Simulation summary

With PET-OMat-S (machine-learned potential), we obtain for Na<sub>2</sub>CdSnS<sub>4</sub> in I-4, #82 a cell volume per atom of 27.8 Å3/atom.

With MACE-MPA-0 (machine-learned potential), we obtain for Mo<sub>3</sub>Cu in Pm-3n, #223 a cell volume per atom of 15.1 Å3/atom.

Calculations on Ba<sub>2</sub>Cu<sub>2</sub>S<sub>3</sub>O in Fmmm, #69 with HSE12s yield a cell volume per atom of 22.2 Å3/atom.

Calculations on Sc<sub>8</sub>Ir<sub>2</sub>CuAu<sub>3</sub>In<sub>2</sub> in Pm, #6 with HSE06 hybrid DFT yield a cell volume per atom of 19.2 Å3/atom.

Calculations on BeTlCl<sub>3</sub> in C2/m, #12 with PET-OMat-S (machine-learned potential) yield a cell volume per atom of 27.7 Å3/atom.

With SevenNet-l3i5 (machine-learned potential), we obtain for MnFeAlB<sub>2</sub> in C2/m, #12 a cell volume per atom of 9.1 Å3/atom.

With r2SCAN meta-GGA, we obtain for Sr4Ni4Sb3AsN2 in P1 a cell volume per atom of 21.1 Å3/atom.

Calculations on Ti3Ir2RhIn3 in P-62m with HSE06 hybrid DFT yield a cell volume per atom of 16.7 Å3/atom.

Calculations on BaYCuSe<sub>3</sub> in P2<sub>1</sub>/m, #11 with mBEEF yield a cell volume per atom of 27.5 Å3/atom.

Calculations on Zn<sub>5</sub>Cd<sub>3</sub>S<sub>2</sub>Se<sub>4</sub>Te<sub>2</sub> in Cm, #8 with Stillinger-Weber (force field) yield a cell volume per atom of 25.2 Å3/atom.

Calculations on Pt<sub>2</sub>PdSi<sub>4</sub> in R-3m, #166 with r2SCAN meta-GGA yield a cell volume per atom of 15.9 Å3/atom.

With r²SCAN+rVV10, we obtain for Ti<sub>3</sub>Fe in Pm-3n, #223 a cell volume per atom of 14.6 Å3/atom.

Calculations on BeZnTe<sub>2</sub> in Pmc2<sub>1</sub>, #26 with r²SCAN+rVV10 yield a cell volume per atom of 25.1 Å3/atom.

With PET-OMat-S (machine-learned potential), we obtain for AuAg<sub>4</sub>Al in Cmmm, #65 a cell volume per atom of 17.3 Å3/atom.

Calculations on FrCdP in P4/nmm, #129 with DFT (PBEsol) yield a cell volume per atom of 30.0 Å3/atom.

Calculations on LuOCl in C2/m with r²SCAN+D3(BJ) yield a cell volume per atom of 18.2 Å3/atom.